Simulation summary

r²SCAN+U gives Na3WO5 (sodium tungsten oxide) (space group P21/c) (remark: the magnetic order is undecided) a magnetic moment of 0.11 μB/atom.
r²SCANh predicts that CuIn15WSi7O40 (space group Pm) has a magnetic moment of 0.00 μB/atom.
r2SCAN meta-GGA predicts that Ni27Bi15S16 (space group P1) has a magnetic moment of 0.00 μB/atom.
r²SCAN+rVV10 predicts that Na2SrO2 (sodium strontium oxide) (space group P-3m1) has a magnetic moment of 0.00 μB/atom.
r2SCAN meta-GGA gives the Y-Ir compound Y4Ir5 (space group P63/mmc) (remark: the magnetic order is undecided) a magnetic moment of 0.00 μB/atom.
r²SCAN+rVV10 gives YSF (space group P213) a magnetic moment of 0.00 μB/atom.
r²SCAN+rVV10 gives AgWS2I (space group P2/c) a magnetic moment of 0.00 μB/atom.
r2SCAN meta-GGA gives LLGG garnet a magnetic moment of 0.00 μB/atom.
r2SCAN meta-GGA gives Ba2ZrNbO6 (barium zirconium niobium oxide) (space group R-3) a magnetic moment of 0.00 μB/atom.
r²SCAN+U+rVV10 predicts that Al4Cr5Se12 (space group P2/m) (remark: the magnetic order is undecided) has a magnetic moment of 0.86 μB/atom.
HSE06 hybrid DFT predicts that Zn2PBr (space group I-42d) has a magnetic moment of 0.00 μB/atom.
r²SCAN+rVV10 gives Ag (metallic silver) a magnetic moment of 0.00 μB/atom.
r²SCAN+rVV10 gives Li12HgCd5S12 (lithium mercury cadmium sulfide) (space group Cmm2) a magnetic moment of 0.00 μB/atom.
r2SCAN meta-GGA gives Sr3ZrF10 (space group Cmcm) a magnetic moment of 0.00 μB/atom.
r2SCAN meta-GGA gives Na2O (sodium monoxide) (space group Pnma) a magnetic moment of 0.00 μB/atom.
r²SCAN+rVV10 predicts that MoCuIn26P26 (molybdenum copper indium phosphide) (space group R3m) has a magnetic moment of 0.00 μB/atom.